Q: What does AM05 give for ZnCd3Se4 (P-43m)?
A: The mean atomic volume is 26.7 Å³/atom.